First-principles data

Task: estimate the r2SCAN+SOC result for a (110) slab of La8Zn (I4/mmm, no. 139) (22.6 Å thick).
Answer: calculated bandgap 0.00 eV

Task: estimate the HSE06 result for Ru2CoNi (R-3m, no. 166).
Answer: calculated bandgap 0.00 eV

Q: What does HSE06 give for a (11-20) slab of InAu2Sb (P-6m2, no. 187) (4.3 Å thick)?
A: The calculated bandgap is 0.00 eV.

Q: What does PBEsol give for a (11-20) slab of MoAlN2 (P3m1, no. 156) (4.5 Å thick)?
A: The calculated bandgap is 0.00 eV.